First-principles data

Crystal & Case & Theory & Remark & Ground-state Bader charge of Si [e] & Bader charge on Si in the core-hole state, including the charge of the hole [e] \\
\hline
bare Si(111), with adatoms and rest atoms (2×2) & surface Si atom (bonded to 3 Si, and to Hf of the adsorbate; 1.0 Å below the adsorbate-free surface's top heavy atom) beside intact adsorbed HfCl4, coverage 0.65 per nm² & r²SCAN on r²SCAN+rVV10 geometries & the real surface's full reconstruction is left out; partly dissociated, with a bond stretched by over 18%; at best metastable, as a reacted form is lower & -0.01 & -1.46 \\
bare β-Si3N4(0001) & surface Si atom (bonded to 3 N, and to C of the adsorbate; 0.1 Å below the adsorbate-free surface's top heavy atom) beside reacted C2H6 (split into C2H5 (on Si) and H (on N)), coverage 0.67 per nm² & r²SCAN on r²SCAN+rVV10 geometries & the surface is metastable, as it has a lower form; other products may be lower & 2.96 & 2.59 \\